{"compound": "free-standing (101) slab of tetragonal (P42/nmc) Hf0.5Zr0.5O2 with 6 cation layers", "system": "Miller indices for a 3.6 × 3.6 × 5.2 Å cell, alternate Hf and Zr planes, bare, 2 Lu_Hf and 1 V_O per 45 Å² of cell area, dopants placed mid-slab", "method": "r²SCAN+rVV10", "remark": "not checked against measurements; the doped film is only metastable", "mean effective coordination number (ECoN) of Lu": 7.0, "mean Lu bond distance [Å]": 2.261, "mean QTAIM charge of Lu [e]": 2.15, "closest Lu···Lu contact distance [Å]": 3.53, "closest Lu-to-O-vacancy distance [Å]": 4.14, "average change in bond vectors far from the dopants [Å]": 0.13}
{"compound": "freestanding AlN thin film with (0001) orientation and 7 cation layers derived from the wurtzite structure (P63mc)", "system": "2×2 lateral cell, 3 adsorbed OH⁻ on the positive polar face and 3 H⁺ on the negative one, 1 Lu on Al sites per 33 Å² in the central layers of the film", "method": "r²SCAN+rVV10", "remark": "not checked against measurements", "mean effective coordination number (ECoN) of Lu": 4.0, "mean Lu bond distance [Å]": 2.088, "mean QTAIM charge of Lu [e]": 1.80, "average change in bond vectors far from the dopants [Å]": 0.01}
{"compound": "free-standing (101) slab of tetragonal (P42/nmc) ZrO2 with 6 cation layers", "system": "Lu in the cation layer nearest the surface, 2 Lu-for-Zr substitution and 1 missing O per 45 Å² cell, nothing adsorbed, axes of the 3.6 × 3.6 × 5.2 Å cell", "method": "r²SCAN+rVV10", "remark": "not checked against measurements", "mean effective coordination number (ECoN) of Lu": 6.05, "mean Lu bond distance [Å]": 2.246, "mean QTAIM charge of Lu [e]": 2.15, "closest Lu···Lu contact distance [Å]": 3.60, "closest Lu-to-O-vacancy distance [Å]": 2.20, "average change in bond vectors far from the dopants [Å]": 0.03}